First-principles data

We ran ωB97X-D3(BJ) on the vapor-phase ligand metathesis of InH2Cl with SiH4 giving InH3 and SiH3Cl and found that its first reactant's reacting In–Cl bond length is 2.33 Å, its BO_Mayer(In–Cl) of the reacting bond in reactant 1 is 0.96, its net charge on the In atom in reactant 1 by Hirshfeld partitioning is 0.55 e, its bond distance d(Si–H) (reactant 2, reacting bond) is 1.48 Å, its Mayer bond order in reactant 2 of the Si–H bond involved in the reaction is 0.96 and its Hirshfeld charge of the silicon atom in the second reactant is 0.29 e.